First-principles data

* BaFeRhO6 in P312, at 3 GPa: PBEsol+SOC (remark: doubtful) density of states within about 0.2 eV of the Fermi level 0.279 states/eV per atom, largest spin moment on one atom 1.760 μB, largest orbital moment on one atom, in size 0.014 μB
* ScBi$_{2}$O$_{4}$Cl in #123: r²SCAN (remark: without LO-TO splitting) top optical phonon 576 cm⁻¹
* BaGa$_{2}$Se$_{4}$ in #66: GGA-PBEsol volume 28.1 Å³ per atom
* Mo$_{2}$Ag$_{2}$CoAl$_{3}$ in #99: GGA-PBEsol elastic constant C13 107.6 GPa, elastic constant C33 237.0 GPa, elastic constant C44 79.03 GPa, largest spin moment on one atom 1.408 μB, Poisson's ratio (Hill average) 0.319
* NiSbSn in #166, ε$_{biax}$ = -0.5% in the (0001) plane: r²SCAN density of states within about 0.2 eV of the Fermi level 0.489 states/eV per atom, energy relative to the unstrained cell 0.121 meV/atom, mean in-plane stress, positive in tension -0.159 GPa
* IrSi$_{2}$ in #12: GGA-PBEsol volume 14.7 Å³ per atom
* BaLuAuS$_{2}$Te in #63: r²SCAN energy of formation -1.60 eV per atom
* LaRuFeSi$_{2}$ in #119: PBEsol+DMFT largest lasting moment of a d shell in the paramagnet 0.356 μB, largest instantaneous moment of a d shell 1.758 μB, mass enhancement of the quasiparticles 1.292